DFT results

wurtzite AlN with Ca on 16.7% of the cation sites and Si on 16.7% of the cation sites, (0001) film at +2% biaxial strain, one quasi-random Al32Ca8Si8N48 cell, uniform polarization reversal through the layered hexagonal structure
functional: HSE06 on r2SCAN+rVV10 geometries
calculated electronic band gap (at the transition state): 3.6 eV

bare monoclinic-phase ZrO₂ (1̄11) substrate, O atom (in CH3O; bonded to C, and to 2 Zr of the surface) of reacted SiMe3(OMe) (split into C3H9Si (on O) and CH3O (on Zr)), adsorbed at an areal density of 0.75/nm²
functional: HSE06 ΔSCF on r2SCAN+rVV10 geometries
remark: its lab check passed, but had no case like this; other products may be lower
O 1s binding energy (referenced to the vacuum level of the adsorbate-free surface, calibrated to one measured line): 535.96 eV
O 1s BE shift from the substrate signal: 0.78 eV